Calculated properties

formula & space group & case & functional & remark & mean electron effective mass [m_e] \\
\hline
triclinic MnReS4 & P-1, #2 & - & vdW-DF-C09 & doubtful & 2.99 \\
beta-Y2Si2O7 & C2/m, #12 & - & PBEsol & - & 0.51 \\
rhombohedral MoSeTe & R3m, #160 & - & PBE+D3(BJ) & - & 0.50 \\
orthorhombic MgCdTeSe & I2_12_12_1, #24 & - & PBEsol & - & 0.13 \\
orthorhombic InOCl & Pmmn, #59 & nanosheet, 2-layer & PBE+D3(BJ) & - & 0.34 \\
monoclinic Ge5SSe2Te2 & Cm, #8 & - & optB88-vdW & - & 0.14 \\
NaSbTeSe & P2/m & - & r2SCAN & - & 0.18 \\
orthorhombic Si3Ge2Sn & Imm2, #44 & - & PBE & doubtful: the gap is so narrow that the bands may be inverted & 0.27 \\
tetragonal CsK3I2Br2 & I4/mmm, #139 & - & PBEsol+D3(BJ) & - & 0.35 \\
monoclinic Cs4BiNbBr3Cl9 & Cm, #8 & - & PBE & doubtful & 4.78 \\
monoclinic Hf2ZrS2Se4 & Cm, #8 & nanosheet, 1-layer-thick film & r²SCAN+D3(BJ) & doubtful & 0.43 \\
In3AlO6 & Cm & - & PBE & - & 0.20 \\